Relaxed structures from a DFT study of CHF3 adsorbed on Ge(100)-(2×1), with one OH and one H on each dimer, and every OH on the same side of the row

They can include metastable forms and reference structures, such as a clean host or a free molecule. Learned potentials proposed many of the starting structures, and made any amorphous part.

A slab (CF3Ge56H25O4), relaxed in r2SCAN+rVV10 with the first 32 atoms held:
89
Lattice="11.3135 0 0 0 11.3135 0 0 0 28" pbc="T T F"
H 3.679 0.85 5.012
H 9.329 0.845 5
H 4.81 1.982 5.005
H 10.466 1.981 5.005
H 0.845 3.673 5
H 6.507 3.678 5.011
H 1.98 4.81 5.005
H 7.639 4.811 5.005
H 3.673 6.502 5
H 9.335 6.507 5.012
H 4.809 7.638 5.005
H 10.467 7.639 5.005
H 0.85 9.335 5.012
H 6.502 9.33 5
H 1.982 10.467 5.005
H 7.637 10.466 5.005
Ge 2.828 0 5.94
Ge 8.485 0 5.94
Ge 0 2.828 5.94
Ge 5.657 2.828 5.94
Ge 2.828 5.657 5.94
Ge 8.485 5.657 5.94
Ge 0 8.485 5.94
Ge 5.657 8.485 5.94
Ge 1.414 1.414 7.354
Ge 7.071 1.414 7.354
Ge 4.243 4.243 7.354
Ge 9.899 4.243 7.354
Ge 1.414 7.071 7.354
Ge 7.071 7.071 7.354
Ge 4.243 9.899 7.354
Ge 9.899 9.899 7.354
Ge 11.293 0.022 8.76
Ge 2.807 2.848 8.761
Ge 8.507 2.813 8.761
Ge 0.02 5.629 8.758
Ge 5.637 5.678 8.761
Ge 2.853 8.467 8.758
Ge 8.463 8.505 8.759
Ge 5.669 11.295 8.762
Ge 4.234 1.414 10.102
Ge 7.076 4.251 10.096
Ge 9.897 7.063 10.083
Ge 1.427 9.909 10.087
Ge 9.905 1.422 10.25
Ge 4.243 7.071 10.249
Ge 7.063 9.897 10.245
Ge 1.409 4.233 10.254
Ge 0.026 8.463 11.424
Ge 2.817 0.008 11.487
Ge 5.67 2.821 11.453
Ge 8.489 5.664 11.474
Ge 8.48 0.004 11.683
Ge 0.002 2.824 11.73
Ge 2.827 5.652 11.696
Ge 5.652 8.487 11.711
Ge 9.985 9.819 12.927
Ge 7.007 1.483 13.007
Ge 4.32 4.169 12.989
Ge 9.825 4.317 13.022
Ge 7.14 7.012 13.03
Ge 1.347 7.137 13.003
Ge 4.165 9.969 13.017
Ge 1.477 1.343 13.07
Ge 6.204 5.112 14.246
Ge 9.059 7.981 14.222
Ge 5.166 0.495 14.276
Ge 3.419 2.279 14.263
Ge 7.974 3.333 14.275
Ge 10.803 6.175 14.271
Ge 2.313 8.986 14.276
Ge 0.509 10.733 14.251
H 5.529 0.148 15.726
F 0.039 2.837 15.667
H 8.317 2.972 15.726
H 11.167 5.84 15.727
H 2.672 8.611 15.722
O 5.809 5.67 15.912
O 8.793 8.699 15.858
O 11.274 11.111 15.924
O 3.182 2.701 16.002
H 2.634 3.487 16.106
H 10.554 10.515 16.175
H 5.422 4.957 16.433
H 8.306 8.11 16.444
C 0.215 2.554 16.976
H 0.821 1.661 17.093
F 10.326 2.413 17.533
F 0.806 3.631 17.533

A slab (CF3Ge56H25O4), relaxed in r2SCAN+rVV10 with the first 32 atoms held:
89
Lattice="11.3135 0 0 0 11.3135 0 0 0 28" pbc="T T F"
H 3.679 0.85 5.012
H 9.329 0.845 5
H 4.81 1.982 5.005
H 10.466 1.981 5.005
H 0.845 3.673 5
H 6.507 3.678 5.011
H 1.98 4.81 5.005
H 7.639 4.811 5.005
H 3.673 6.502 5
H 9.335 6.507 5.012
H 4.809 7.638 5.005
H 10.467 7.639 5.005
H 0.85 9.335 5.012
H 6.502 9.33 5
H 1.982 10.467 5.005
H 7.637 10.466 5.005
Ge 2.828 0 5.94
Ge 8.485 0 5.94
Ge 0 2.828 5.94
Ge 5.657 2.828 5.94
Ge 2.828 5.657 5.94
Ge 8.485 5.657 5.94
Ge 0 8.485 5.94
Ge 5.657 8.485 5.94
Ge 1.414 1.414 7.354
Ge 7.071 1.414 7.354
Ge 4.243 4.243 7.354
Ge 9.899 4.243 7.354
Ge 1.414 7.071 7.354
Ge 7.071 7.071 7.354
Ge 4.243 9.899 7.354
Ge 9.899 9.899 7.354
Ge 11.294 0.023 8.761
Ge 2.805 2.848 8.76
Ge 8.512 2.816 8.759
Ge 0.01 5.632 8.76
Ge 5.638 5.681 8.761
Ge 2.856 8.473 8.759
Ge 8.462 8.504 8.762
Ge 5.671 11.284 8.759
Ge 4.232 1.401 10.088
Ge 7.088 4.26 10.091
Ge 9.887 7.061 10.096
Ge 1.43 9.915 10.091
Ge 9.904 1.421 10.249
Ge 1.402 4.235 10.247
Ge 4.25 7.081 10.251
Ge 7.06 9.889 10.253
Ge 5.694 2.795 11.41
Ge 0.036 8.459 11.419
Ge 2.817 0.018 11.5
Ge 8.468 5.677 11.507
Ge 8.483 -0.001 11.681
Ge 11.308 2.83 11.729
Ge 2.822 5.66 11.675
Ge 5.654 8.485 11.739
Ge 4.336 4.156 12.891
Ge 9.994 9.814 12.911
Ge 7.01 1.479 13.003
Ge 9.819 4.32 13.029
Ge 1.352 7.135 13.006
Ge 4.162 9.977 13.032
Ge 1.468 1.357 13.083
Ge 7.125 7.014 13.102
Ge 3.427 2.335 14.22
Ge 6.146 5.069 14.248
Ge 9.081 7.997 14.245
Ge 5.156 0.516 14.274
Ge 7.964 3.332 14.282
Ge 10.81 6.173 14.277
Ge 2.302 8.996 14.278
Ge 0.495 10.745 14.256
H 5.521 0.193 15.73
H 8.315 2.954 15.729
H 11.187 5.825 15.726
F 5.728 8.483 15.71
H 2.647 8.614 15.727
O 3.247 3.111 15.851
O 5.5 5.389 15.904
O 8.93 8.777 15.864
O 11.259 11.151 15.913
H 4.827 4.717 16.098
H 10.552 10.543 16.174
H 2.872 2.516 16.509
H 8.344 8.309 16.47
H 4.81 7.293 17.034
C 5.463 8.16 16.989
F 6.641 7.89 17.589
F 4.936 9.232 17.585

A slab (CF3Ge56H25O4), relaxed in r2SCAN+rVV10 with the first 32 atoms held:
89
Lattice="11.3135 0 0 0 11.3135 0 0 0 28" pbc="T T F"
H 3.679 0.85 5.012
H 9.329 0.845 5
H 4.81 1.982 5.005
H 10.466 1.981 5.005
H 0.845 3.673 5
H 6.507 3.678 5.011
H 1.98 4.81 5.005
H 7.639 4.811 5.005
H 3.673 6.502 5
H 9.335 6.507 5.012
H 4.809 7.638 5.005
H 10.467 7.639 5.005
H 0.85 9.335 5.012
H 6.502 9.33 5
H 1.982 10.467 5.005
H 7.637 10.466 5.005
Ge 2.828 0 5.94
Ge 8.485 0 5.94
Ge 0 2.828 5.94
Ge 5.657 2.828 5.94
Ge 2.828 5.657 5.94
Ge 8.485 5.657 5.94
Ge 0 8.485 5.94
Ge 5.657 8.485 5.94
Ge 1.414 1.414 7.354
Ge 7.071 1.414 7.354
Ge 4.243 4.243 7.354
Ge 9.899 4.243 7.354
Ge 1.414 7.071 7.354
Ge 7.071 7.071 7.354
Ge 4.243 9.899 7.354
Ge 9.899 9.899 7.354
Ge 11.291 0.018 8.762
Ge 8.499 2.799 8.759
Ge 2.808 2.853 8.76
Ge 0.027 5.646 8.76
Ge 5.633 5.677 8.76
Ge 2.837 8.46 8.761
Ge 8.467 8.508 8.761
Ge 5.685 11.3 8.759
Ge 4.257 1.429 10.088
Ge 7.06 4.229 10.086
Ge 9.917 7.09 10.095
Ge 1.399 9.888 10.1
Ge 1.418 4.251 10.249
Ge 4.23 7.064 10.248
Ge 7.08 9.908 10.25
Ge 9.889 1.402 10.251
Ge 8.522 5.622 11.409
Ge 2.863 11.287 11.417
Ge 5.644 2.846 11.495
Ge 11.293 8.508 11.519
Ge 11.31 2.826 11.677
Ge 2.821 5.661 11.73
Ge 5.651 8.489 11.673
Ge 8.486 11.31 11.74
Ge 1.508 1.33 12.907
Ge 7.162 6.982 12.89
Ge 6.988 1.49 13.024
Ge 9.839 4.304 13
Ge 1.334 7.15 13.039
Ge 4.183 9.966 13.003
Ge 4.292 4.182 13.078
Ge 9.951 9.844 13.124
Ge 6.247 5.162 14.215
Ge 5.134 0.509 14.278
Ge 3.324 2.256 14.254
Ge 7.981 3.344 14.269
Ge 10.793 6.152 14.282
Ge 8.971 7.883 14.255
Ge 2.337 9.003 14.282
Ge 0.609 10.829 14.252
H 5.494 0.129 15.723
H 8.347 3.006 15.723
H 11.134 5.76 15.727
H 2.73 8.659 15.726
O 6.048 5.948 15.838
O 0.446 0.332 15.855
O 2.765 2.657 15.909
O 8.329 8.161 15.922
H 7.556 7.589 16.051
H 2.051 2.051 16.155
H 5.624 5.377 16.487
H 0.14 11.058 16.555
F 11.238 8.624 16.665
H 9.574 8.327 17.736
C 10.589 8.704 17.848
F 10.588 10.005 18.202
F 11.297 8.028 18.751
